{"formula": "gas-phase reaction Si(OCH3)3(CH2CH2CH3) + HOSiH2OSiH2OH → Si(OCH3)2(CH2CH2CH3)(OSiH2OSiH2OH) + CH3OH", "case": "second reactant: a molecular model of a pair of neighbouring silanols; surface modeled: silica", "xc": "transition-state theory with Eckart tunneling on PW6B95-D3(BJ)//ωB97X-D3(BJ)", "remark": "not checked against measurements; a proton relay through the neighboring OH wasn't searched, and can be far lower", "log10 k at 100 °C (high-pressure limit, k in cm³ molecule⁻¹ s⁻¹)": -25.8, "log10 k at 200 °C (high-pressure limit, k in cm³ molecule⁻¹ s⁻¹)": -24.1, "log10 k at 300 °C (high-pressure limit, k in cm³ molecule⁻¹ s⁻¹)": -22.9, "log10 k at 400 °C (high-pressure limit, k in cm³ molecule⁻¹ s⁻¹)": -22.0}
{"formula": "Nb₅Cu₄Si₄", "sg": "I4/m, No. 87", "case": "cell and coordinates from the r²SCAN meta-GGA", "xc": "LAK + Boltzmann transport with a constant mean free path", "remark": "not checked against measurements", "[ρ(B) − ρ(0)]/ρ(0) (orbital, B ⊥ J, mean of three axes, Bλ = 100 T nm) [%]": 2.6, "[ρ(B) − ρ(0)]/ρ(0) (orbital, B ⊥ J, mean of three axes, Bλ = 1000 T nm) [%]": 58, "orbital Δρ/ρ (B ∥ I, three-axis average, Bℓ = 100 T nm) [%]": 1.3, "orbital Δρ/ρ (B ∥ I, three-axis average, Bℓ = 1000 T nm) [%]": 27}
{"formula": "atomic Br adlayer on Al-terminated Al₃Ta(110)", "case": "simulation cell of 1.4 nm² in the surface plane", "xc": "optB88-vdW//rev-vdW-DF2", "remark": "not checked against measurements; the surface itself rearranges; lies above a mixture of thinner and denser layers in rev-vdW-DF2", "adsorbate formation energy averaged over the layer, 7.2 nm⁻², with the chemical potential set by Br₂(g) [eV]": -1.96}
{"formula": "gaseous dichlorosilane (SiH2Cl2)", "case": "Cl atom (bonded to Si; one of 2 alike), isolated-molecule calculation", "xc": "r²SCAN+rVV10", "d_Cl-Si [Å]": 2.04}
{"formula": "Al (aluminum)", "xc": "DFT-r2SCAN", "remark": "not checked against measurements", "(ħω_p)² [eV²]": 153}
{"formula": "antipolar orthorhombic (Pbca) HfO2 with Al on 3.12% of the cation sites and Ta on 3.12% of the cation sites", "case": "stress-free, one quasi-random Hf30AlTaO64 cell", "xc": "HSE06 on r²SCAN+rVV10 geometries", "remark": "not checked against measurements", "HOMO energy relative to the polar Pca2_1 phase, anion-aligned [eV]": -0.07, "CBM relative to the polar Pca21 phase's CBM, anion-aligned [eV]": -0.04}
{"formula": "dissociative electron capture by gaseous PFCl to give PCl + F⁻", "xc": "r²SCAN-D4//ωB97X-D3(BJ)", "remark": "not checked against measurements", "thermochemical onset at 0 K [eV]": 1.55}
{"formula": "zinc-blende Ge₀.₅Si₀.₅", "sg": "F4̄3m, No. 216", "case": "Mn_Si defect, ordered structural model, 1×10²⁰ neutral defects per cm³, each with 3 unpaired electrons, at 300 K within the RTA", "xc": "PBEsol (partly with r²SCAN force constants) + T-matrix and Boltzmann transport", "remark": "the same calculation in r2SCAN missed its lab check; leaves out scattering by the defect's spin or reorientation; rough, as its electronic state depends on the k-points; the real, disordered material conducts heat much less well", "ν at 50% cumulative κL [THz]": 2.4, "MFP below which phonons contribute 50% of the lattice thermal conductivity [nm]": 92}